1. AlSiO glass (atomic ratio Al:Si:O = 25:12.5:62.5), point defect P(Si), averaged across sites, EF - E_VBM = 0 eV, reservoirs: black phosphorus and elemental silicon: r2SCAN meta-GGA (remark: the same calculation in HSE06 failed its lab check; a learned potential made the glass) defect formation energy E_f in the +1 charge state 0.20 eV, defect formation energy E_f in the 0 charge state 4.13 eV, defect formation energy E_f in the -1 charge state 6.50 eV